Calculated properties

- Fe3 cluster on Rh(111), lowest in energy among the flat-lying isomers: PBEsol smallest Fe-Fe separation within the cluster 2.42 Å, shortest bond length to surface Rh 2.42 Å, cluster charge by Bader (QTAIM) partitioning 0.99 e, μ_spin(cluster), Hirshfeld 9.3 μB, binding energy of the cluster to the surface, relative to the free cluster in the same frozen geometry (positive if bound) 9.23 eV